Simulation summary

Formula, Case, Theory, Remark, Mean bond length in cation layer 1 (counted from the face with the higher vacuum level) [Å], Mean bond length in cation layer 2 (counted from the face with the higher vacuum level) [Å], Mean bond length in cation layer 3 (counted from the face with the higher vacuum level) [Å], Mean bond length in cation layer 4 (counted from the face with the higher vacuum level) [Å], Mean bond length in cation layer 5 (counted from the face with the higher vacuum level) [Å]
"freestanding (010)-oriented ZrO₂ thin film 5 cation layers thick, cut from the ferroelectric orthorhombic Pca2_1 phase", "polar axis c, bare", r2SCAN+rVV10, not checked against measurements; it may have no barrier to the lower form; only metastable, 2.087, 2.121, 2.130, 2.138, 2.072